HfSnPtS6 (space group Cm) was studied in r2SCAN+D3(BJ), where its average distance from Sn to its 6 nearest neighbors equals 2.554 Å and its average distance from Hf to its 6 nearest neighbors equals 2.543 Å.
SnPb2Se4 (space group Cm) was studied in rVV10, where its average distance from Sn to its 6 nearest neighbors equals 3.023 Å and its average distance from Pb to its 6 nearest neighbors equals 3.098 Å.
Within r²SCAN, Pb4Zn3SnSe4Te4 (space group C2/m) is found to have an average distance from Sn to its 6 nearest neighbors of 3.003 Å and an average distance from Zn to its 6 nearest neighbors of 2.900 Å.
Within HSE, HfSn3O8 (space group P2) is found to have an average distance from Sn to its 6 nearest neighbors of 2.069 Å and an average distance from Hf to its 6 nearest neighbors of 2.080 Å.